Calculated properties

[SCAN+rVV10] CaPdAlSi2 (space group I-4m2), neutral Si vacancy defect (Vac_Si), 45-site supercell: density of states within about 0.4 eV of the Fermi level = 0.238 states/eV per atom
[HSE12s] Sn4Si4C5Ge3 (space group P1), neutral Si vacancy defect (Vac_Si) (site 1 of 4), 32-site supercell: density of states within about 0.4 eV of the Fermi level = 0.114 states/eV per atom
[r²SCAN+rVV10] Ni3InAl2 (space group P4/mmm), (110) surface, 8.3 Å film: theoretical band gap = 0.00 eV
[hybrid DFT (HSE06)] TaTi4WRu6 (space group Imm2): formation energy = -0.70 eV per atom
[rev-vdW-DF2] TaW2Mo3 (space group P4/mmm), Sn at the Ta position (Sn_Ta), substituted fraction x = 1/4: density of states within about 0.4 eV of the Fermi level = 0.565 states/eV per atom
[hybrid DFT (HSE06)] ordered LaTe0.75S0.25 (space group R-3m), Y at the La position (Y_La) (next to 6 Te), substituted fraction x = 1/16: density of states within about 0.4 eV of the Fermi level = 0.472 states/eV per atom
[DFT (PBEsol)] (100)-oriented Sr2SnSb2 surface (space group P4/mbm), 12.3 Å slab (remark: doubtful): work function = 2.98 eV
[DFT (PBEsol)] (11-20)-oriented Sr2CuO2Br surface (space group R-3m), 4.0 Å slab: surface energy = 0.60 J/m²
[r²SCAN+rVV10] (110)-oriented ordered PdGe0.5Si0.5 surface (space group P4mm), 4.8 Å slab: density of states within about 0.2 eV of the Fermi level = 0.159 states/eV per atom
[DFT (r2SCAN)] (110)-oriented TaNbSi surface (space group Fmmm), 4.4 Å slab: theoretical band gap = 0.00 eV
[hybrid DFT (HSE06)] LaYCd6 (space group P4/mmm): density of states within about 0.4 eV of the Fermi level = 0.324 states/eV per atom, shear modulus (Hill average) = 26.94 GPa, Young's modulus (Hill average) = 69.85 GPa, elastic constant C11 = 99.28 GPa, elastic constant C12 = 29.22 GPa, elastic constant C13 = 44.90 GPa
[DFT (r2SCAN)] B2 PdIn: density of states within about 0.4 eV of the Fermi level = 0.323 states/eV per atom
[DFT (PBEsol)] Sr2ScAu4Ga3 (space group P-4m2): density of states within about 0.4 eV of the Fermi level = 0.586 states/eV per atom
[DFT (r2SCAN)] FePd2Zn, thin film exposing the (110) face, about 8 Å thick, with gallium in place of the outermost zinc: work function = 4.56 eV
[optB88-vdW] MnN (space group I4/mmm), S at the N position (S_N), substituted fraction x = 1/16 (remark: doubtful: it includes the strain energy of another functional's geometry): substitution energy = 1.53 eV
[rev-vdW-DF2] ordered MoS0.5Te1.5 (space group P3m1), neutral O in an interstitial position (O_i), pure-element reservoirs, 24-atom supercell: formation energy = 0.38 eV
[HSE12s] (001)-oriented ScPdIn2 surface (space group Cmcm), 10.9 Å slab (remark: doubtful: it includes the strain energy of another functional's geometry): surface energy = 1.35 J/m²
[DFT (r2SCAN)] (100)-oriented Sr5CaZn6 surface (space group Cmmm), 8.0 Å slab: density of states within about 0.2 eV of the Fermi level = 0.852 states/eV per atom
[WC] (11-20)-oriented Y2InP surface (space group R-3m), 3.9 Å slab (remark: doubtful): density of states within about 0.2 eV of the Fermi level = 0.831 states/eV per atom
[DFT (PBEsol)] CoCu5Sn6 (space group R-3): density of states within about 0.4 eV of the Fermi level = 0.459 states/eV per atom
[DFT (r2SCAN)] ordered In0.8Al0.2P0.4Sb0.6 (space group P1), neutral P vacancy defect (Vac_P) (next to 4 In), 30-site supercell: theoretical gap between filled and empty levels = 0.000 eV
[DFT (PBEsol)] YSiGeTaO8 (space group I-4m2): mean electron effective mass = 1.64 electron masses
[TM] SrPtO3 (space group Cmcm), neutral H interstitial, 30-atom cell: theoretical widest gap near the Fermi level = 0.667 eV, theoretical gap between filled and empty levels = 0.059 eV
[GW (G0W0@r²SCAN)] Ca2SCl2 (space group R-3m), Se substituting for S, 1 in 7: theoretical widest gap near the Fermi level = 6.283 eV, theoretical gap between filled and empty levels = 6.283 eV